DFT results

When the band of the bend of CH bonded to two C and Ru (the 8th highest in wavenumber of 8 such; 2 modes per cell) at the reacting site after the step Ru(chd)(CO)3 → Ru(chd)(CO)2* + CO (chd = 1,3-cyclohexadiene) on α-cristobalite SiO<sub>2</sub>(101) surface with 4.9 single silanol groups per nm² (A<sub>cell</sub> = 1.6 nm²) is calculated with r²SCAN+rVV10 (remark: such values missed their lab check in r2SCAN+rVV10; the product may have lower forms), the mean harmonic wavenumber weighted by IR intensity is 849 cm-1 and the harmonic wavenumber with deuterium substituted for hydrogen is 666 cm-1.